Calculated properties

Calculations on SiO2(101)-supported Rh_2 (α-cristobalite phase, 2.4 –OSiMe3 and 2.4 –OH per nm² of surface) (lowest-energy non-flat-lying structure) with r²SCAN+rVV10 (remark: an atom lies within the surface) yield a min. d(Rh–Rh), intracluster of 2.21 Å, a shortest distance to a surface O atom of 2.32 Å, a sum of the Bader charges of the cluster atoms of 0.12 e, a cluster-projected net spin moment, Hirshfeld scheme of 3.9 μB and a metal–support adhesion energy of the whole cluster, with the free cluster held in its adsorbed shape (positive if bound) of 1.20 eV. With RPBE//rev-vdW-DF2, we obtain for H atom adsorbed on Ir(111) at a CH precoverage of 7.8 nm⁻² (periodic surface cell of 1.03 square nanometres) (remark: the same calculation in rev-vdW-DF2 missed its lab check on clean surfaces) a formation energy relative to H2(g) of -0.18 eV and a change in adsorption energy relative to the clean surface (positive = weaker binding) of 0.20 eV. With r²SCAN, we obtain for an In atom (bonded to 5 O at 2.06 to 2.29 Å) in amorphous In-Zn oxide (In:Zn = 1:3) (defect-free, quenched sample 3) (remark: such values missed their lab check, which had only other elements; a learned potential made the glass) a ¹¹⁵In NMR quadrupolar coupling parameter C_Q of -196 MHz and an electric-field-gradient (EFG) asymmetry η of 0.86. With CCSD(T)//PBE0-D3(BJ), we obtain for the gas-phase reaction SiHF3 → SiF2 + HF (remark: the same calculation in ωB97M-V missed its lab check on main-group barriers) a ΔH‡(298 K), single step of 374.3 kJ mol⁻¹.